With r²SCAN, we obtain for the zinc molybdenum oxide Zn₂Mo₃O₈ (P6₃mc) a heat of formation of -2.00 eV per atom.
Calculations on the (21-31) surface of intermetallic PaNi₅ (P6/mmm) with r²SCAN yield a workfunction of 4.26 eV.
Calculations on the titanium gallium germanide Ti₄GaGe (P-6m2) with revTPSS yield a volume per atom of 15.5 Å³/atom.
Calculations on ScHf₂NbC₃N (Pmma) (ion: Cu, by: interstitial, directions: 1) with a learned potential (on structures that it relaxed and DFT didn't) yield a MLIP migration barrier of interstitial Cu along the lowest-energy path of 1.58 eV.
Calculations on NaBiS2 (C2/c) with r²SCAN+rVV10 yield a G of 25 GPa and an E-modulus of 60 GPa.
With r²SCAN+rVV10, we obtain for barium fluorogermanate (BaGeF₆) (R-3m) a magnetic moment of 0.00 μ_B/atom.
Calculations on CdPt2Ru3O12 (Cmmm) with r²SCAN yield a volume per atom of 11.1 Å³/atom.
With HSE06, we obtain for PdAl16Ti7O40 (Pmm2) a calculated bandgap energy of 3.13 eV.
Calculations on the (001) surface of Tl₈Al₄Si₂Te₃Se₁₁ (P1) with r²SCAN+rVV10 yield a semi-local DFT electron affinity (EA) of 3.74 eV and a VBM depth below vacuum (semi-local functional) of 4.75 eV.
Calculations on Al₇Te₈I₅ (P1) with HSE06 yield a calculated minimum direct energy gap of 2.74 eV and a calculated fundamental gap including spin–orbit effects of 2.57 eV.
Calculations on the (2-10) surface of GdAgHg₆Cd₄Te₄Se₈ (P1) with r²SCAN+rVV10 (remark: perhaps lowered by a distortion) yield a surface energy γ of 0.31 J m⁻².
With r²SCAN, we obtain for the tantalum tungsten carbide TaW₃C₄ (P6₃/mmc) a G of 264 GPa and an E-modulus of 642 GPa.
Calculations on the calcium nitride CaN₉ (I422) with r²SCAN yield a density of 1.43 g/cm³, a decomposition energy (negative if stable) of 47 meV atom⁻¹, a cohesive energy E_c of 4.68 eV per atom and a DOS at E_F of 0.42 per eV per atom.
With r²SCAN+rVV10, we obtain for the (110) surface of strontium tungsten nitride Sr₃WN₄ (Pmn2₁) (remark: about 0.5 eV more on a face of like energy) a VBM depth below vacuum (semi-local functional) of 2.26 eV and a semi-local DFT electron affinity (EA) of -0.16 eV.
Calculations on BaYGaTaN₃ (P2₁/m) with PBEsol yield a volume per atom of 17.4 Å³/atom.
With r²SCAN, we obtain for RuSeS (P2₁3) a heat of formation of -0.59 eV per atom.
With r²SCAN+rVV10, we obtain for intermetallic KBa₅Sc₄Sn₄ (P4/mmm) a site magnetic moment (max.) of 0.39 μB, a spontaneous magnetization of 0.06 T, a modulus of the electron spin polarization P(E_F) of 62 % and an energy gain of the FM state over the most stable alternative spin configuration of 9 meV per magnetic atom.
With r²SCAN, we obtain for the copper sulfide Cu₅S₃ (P6₃/mmc) a calculated bandgap energy of 0.00 eV.
With HSE06+D3, we obtain for LuAlTeS₂ (R-3m) a heat of formation of -1.47 eV per atom.
With r²SCAN, we obtain for MnV2Se3 (P63/mmc) a volume per atom of 19.0 Å³/atom.
With r²SCAN+rVV10, we obtain for bismuth diselenide (BiSe₂) (C2/m) a G of 16 GPa and an E-modulus of 40 GPa.
Calculations on the zinc gallium nitride ZnGa₂₆N₂₇ (F-43m) with r²SCAN yield a G of 100 GPa and an E-modulus of 255 GPa.
Calculations on NiPdTe (P21/m) with r²SCAN+rVV10 yield a magnetic moment of 0.00 μ_B/atom.
With HSE06, we obtain for Be₈Se₃S₅ (P3m1) a calculated bandgap energy of 3.81 eV.